Simulation summary

Cr4Zn2CAs (space group P-3m1) | HSE06 hybrid DFT | total magnetic moment per atom: 1.81 μB per atom
intermetallic CrPd3 (space group I4/mmm, no. 139), at 10 GPa | LAK | total magnetic moment per atom: 0.84 μB per atom
Ca2ScAgS4 (space group P2/m) | HSE06 hybrid DFT | computed minimum direct band gap: 1.941 eV
VReTe4 (space group Cm), at 4 GPa | r²SCAN+D3(BJ) | computed band gap E_g: 0.00 eV
Y3PdIn5 (space group P-62m), -1.5% uniaxial strain along [1-100] | HSE06 hybrid DFT | computed band gap E_g: 0.00 eV
PdTlSe (palladium thallium selenide) (space group C2/m, no. 12) | OFR2 | computed band gap E_g: 0.00 eV
In5AlP4Sb2 (space group Pmm2) | DFT-LDA (remark: doubtful: it includes the strain energy of another functional's geometry) | ΔE_f: -0.17 eV per atom
CoHgF2 (cobalt mercury fluoride) (space group R-3m, no. 166), moments aligned ↑↑↓↓ | AM05 | density of electronic states g(E) within roughly 0.4 eV on either side of the Fermi level: 0.817 states/eV per atom | maximum site-projected spin moment: 2.442 μB | ΔE with respect to the parallel-spin start: 133.8 meV per Co atom
TiCrAl6 (space group P4/mmm) | HSE06 hybrid DFT (remark: doubtful: it includes the strain energy of another functional's geometry) | ΔE_f: -0.29 eV per atom
Pb2Sn3HgTe6 (lead tin mercury telluride) (space group C2/m, no. 12), uniaxial ε_[010] = -2.4%, ε_⊥ = 0 | DFT (PBEsol) | density of electronic states g(E) within roughly 0.4 eV on either side of the Fermi level: 0.301 states/eV per atom | uniaxial stress (+ tensile, − compressive): -2.131 GPa
zirconium nitride iodide, sheet | DFT (PBEsol) | E_vac − E_CBM: 4.01 eV
CCrFe2Sn (space group P4/mmm, no. 123), -1% (001) biaxial strain | rVV10 | computed band gap E_g: 0.00 eV